{"formula": "SiOCH, modeled as methylated amorphous SiO2 with 2.8 Si-CH3 and 1.4 OH per nm²", "case": "reaction O-H* + Ru(EtCp)2 → O-Ru(EtCp)* + EtCpH (Ru(EtCp)2 = bis(ethylcyclopentadienyl)ruthenium) at a full inhibitor layer of butyltrihydroxysilane (bound by Si(nBu)(OH)3 → SiC4H11O3* + H*; 2.8 per nm²), at a gas pressure of 10 Pa, in a 1.45 nm² simulation cell", "xc": "transition-state theory on rev-vdW-DF2//r²SCAN+rVV10", "remark": "not checked against measurements; a higher saddle may lie on the way; a lower path may exist; one patch of a glass that a learned potential made; the slab may have a lower form; with estimated vibrations", "log10 of the rate constant of the reaction from the adsorbed state in s⁻¹ (250 °C)": -27.2}
{"formula": "non-crystalline Si3N4 with 4.3 surface NH2 and 4.3 surface NH per square nanometer", "case": "reaction N-H* + HfCp(OMe)3 → N-Hf(OMe)3* + CpH (HfCp(OMe)3 = (cyclopentadienyl)trimethoxohafnium), at a gas pressure of 10 Pa, in a 1.16 nm² simulation cell", "xc": "transition-state theory on rev-vdW-DF2//r²SCAN+rVV10", "remark": "this method missed its lab check on sticking probabilities; its edge-sharing tetrahedra may be unusually reactive; one patch of a glass that a learned potential made; the slab has a lower form; with estimated vibrations", "log10 of the rate constant of the reaction from the adsorbed state in s⁻¹ (250 °C)": 3.3}
{"formula": "amorphous HfO2 with 6.7 OH per nm²", "case": "reaction [C6H6N]* + HfCl4 → Cl* + [C6H6N]HfCl3 at a full inhibitor layer of aniline (bound by aniline + OH* → C6H6N* + H2O; 4.2 per nm²), 1.19 nm² cell, gas at 10 Pa", "xc": "transition-state theory on optB88-vdW//r²SCAN+rVV10", "remark": "not checked against measurements; from a constrained structure, not a true saddle; one patch of a glass that a learned potential made; with estimated vibrations", "log10 of the rate constant of the reaction from the adsorbed state in s⁻¹ (250 °C)": 1.4}
{"formula": "a-Al2O3 slab with 7.2 surface OH per nm²", "case": "reaction EtOH → OEt* + H* (by O-H scission; EtOH = ethanol), at a gas pressure of 10 Pa, in a 1.11 nm² simulation cell", "xc": "transition-state theory on rev-vdW-DF2//r²SCAN+rVV10", "remark": "this method missed its lab check on sticking probabilities; one patch of a glass that a learned potential made; the slab has a lower form; with estimated vibrations", "log10 of the rate constant of the reaction from the adsorbed state in s⁻¹ (250 °C)": 8.8}